DFT results

Compound  System  Theory  Remark  Dissociation energy at 0 K [eV]
gas-phase dissociation GeMe3I⁺ → GeMe2I + CH3⁺  -  ωB97M-V//ωB97X-D3(BJ)  not checked against measurements  4.46
gas-phase dissociation Cu(acac)(C2H4)⁺ → Cu(C2H4)⁺ + acac  acac: acetylacetonato  ωB97M-V//ωB97X-D3(BJ)  not checked against measurements  2.80
gas-phase dissociation SiCl3(NHMe)⁻ → SiCl3 + NHMe⁻  -  ωB97M-V//ωB97X-D3(BJ)  not checked against measurements  4.37
the gas-phase dissociation MoO⁻ → Mo⁻ + O  -  ωB97M-V//ωB97X-D3(BJ)  not checked against measurements; a ground state's spin is unsure  5.73
gas-phase dissociation NiF(acac)⁺ → Ni(acac) + F⁺  acac: acetylacetonato  ωB97M-V//ωB97X-D3(BJ)  not checked against measurements; a ground state's spin is unsure; spin-contaminated  13.27
gas-phase dissociation InF3(NHMe2)⁺ (in loosely held pieces) → InF2(NHMe2) + F⁺  -  ωB97M-V//ωB97X-D3(BJ)  not checked against measurements  13.04
rearranged MnOBr⁺ → MnBr⁺ + O (gas phase)  -  ωB97M-V//ωB97X-D3(BJ)  not checked against measurements  2.22
the gas-phase dissociation SeO2⁺ → SeO⁺ + O  -  ωB97M-V//ωB97X-D3(BJ)  not checked against measurements  2.39